LaCr2C2 (space group Fddd) was studied in r2SCAN (remark: With all its spins parallel, the crystal lies 33 meV per spin above this order in r2SCAN, which is far more than in the model. So its spins don't follow the model, and none of these values can be relied on), where its mean Cr spin magnetic moment including the spin polarization it induces equals 1.94 μB.
Within r2SCAN, In2GaSn (space group #123) is found to have a C11 of 56.8 GPa, a C12 of 44.0 GPa, a C13 of 43.3 GPa, a C33 of 46.1 GPa, a C44 of 0.9 GPa and a C66 of 21.6 GPa.
Na2GdTbO4 (space group #119) was studied in r2SCAN (remark: 4f levels left out), where its formation energy relative to the convex hull equals 1 meV atom⁻¹, its density equals 6.34 g/cm3 and its total magnetic moment without the Tb 4f contribution equals 0.00 μB per formula unit.
C12H9BrN2 (space group #2) was studied in r2SCAN+rVV10, where its per-atom electron population of the occupied C(2p) states equals 2.7, its VBM-referenced center of mass of the occupied C 2p partial DOS equals -5.10 eV, its per-atom electron population of the occupied H(1s) states equals 0.7, its VBM-referenced center of mass of the occupied H 1s partial DOS equals -5.89 eV, its per-atom electron population of the occupied N(2p) states equals 3.4 and its VBM-referenced center of mass of the occupied N 2p partial DOS equals -5.53 eV.
La2Au6Al3 (space group #167) was studied in r2SCAN, where its Re(ε) at 633 nm equals -2.8 and its Im(ε) at 633 nm equals 17.
Within r2SCAN+rVV10, Rb4HCl3 (space group #65) is found to have a closest Rb–H contact distance of 3.13 Å and a closest Rb–Cl contact distance of 3.22 Å.
Within r2SCAN, Ba2Ca (space group #139) is found to have a d ln μ/d ln V of the magnetic moment μ of 0.05 and a bulk modulus B of 10.1 GPa.
Within r2SCAN, LiEuAs2O7 (space group #1) is found to have a hole eff. mass (19° from [101]) of 3.4 mₑ, a hole eff. mass (19° from [01−1]) of 6.7 mₑ and a hole eff. mass (4° from [1−1−1]) of 36 mₑ.
Nb2Co2Ir (space group #127) was studied in r2SCAN, where its N(EF) equals 0.42 per eV per atom.
Within r2SCAN+U, Li2MnGeO4 (space group #31) is found to have an electron effective mass along [100] of 0.44 mₑ, a c-axis electron effective mass of 0.45 mₑ and an effective mass of electrons along the crystallographic b axis of 0.48 mₑ.
Within r2SCAN, SrPd4SbP2 (space group #123) is found to have an unscreened intraband plasma energy of 4.89 eV, an unscreened plasma energy (minimum over polarisation directions) of 4.56 eV, a lowest volume plasmon energy Ep of 14.09 eV, a plasmonic quality factor −ε1/ε2 at 633 nm of 0.46, a solar absorptivity of the opaque material of 44 % and a VLT (10 nm film) of 52 %.
RbAgMg2F6 (space group #123) was studied in r2SCAN, where its atomic volume equals 12.7 A^3/atom.
Y2Ag2Al (space group #71) was studied in r2SCAN, where its CIELAB lightness equals 82, its CIELAB a* equals 3, its b* (CIELAB color) equals 11 and its chroma C* equals 12.
Ca2MnWO6 (space group P21/c) was studied in r2SCAN+U, where its electron density-of-states effective mass equals 4.9 mₑ, its effective conduction band density of states (300 K) equals 2.7e+20 cm^-3, its E(next same-spin CB) − E(lowest CB) equals 0.00 eV, its hole effective mass mh* equals 5.2 mₑ, its valence band DOS mass equals 7.1 mₑ and its effective density of states for holes at room temperature equals 4.7e+20 cm^-3.
AuCm3O6 (space group #2) was studied in r2SCAN, where its largest spin magnetic moment in an atom-centered sphere equals 6.42 μB.
Within r2SCAN, BaZnOSe (space group #186) is found to have an average Bader charge of Ba of 1.51 e, an average Bader charge of Zn of 0.93 e, an average Bader charge of O of -1.38 e and an average Bader charge of Se of -1.07 e.